Simulation summary

DFT-r2SCAN predicts that Sc5SiSe4S in C2/m (-1% isotropic strain within the (001) plane) has a volume of 21.3 Å^3/atom.